Computed values

Sb4S3Te3 (P2/m)
functional: MACE-MPA-0+D3(BJ) (machine-learned potential)
E_f: -0.2 eV/atom

NbSnMo2S8 (P-6m2)
functional: rVV10
N(E) within ~0.4 eV of E_F: 0.251 states/eV per atom